Computed values

| crystal | space group | case | functional | remark | ⁴⁷Ti quadrupolar coupling constant [MHz] |
|---|---|---|---|---|---|
| rutile (TiO2) | - | Mo replacing Ti (Mo(Ti)), charge 0, spin 1, about C2h symmetry, nucleus: Ti with 6 O at 1.93 to 1.98 Å, 3.58 Å from the atom with the most spin, mean of 2 alike | DD-PBE0 on HSE06 geometries | not checked against measurements | -12.8 |
| tetragonal SrTiO3 | I4/mcm | Os on Ti's site, charge 0, spin 1, about C1 symmetry, nucleus: Ti with 6 O at 1.89 to 2.02 Å, 3.94 Å from the atom with the most spin | r²SCAN on HSE06 geometries | not checked against measurements; some of the distortion may be the host's own | 8.80 |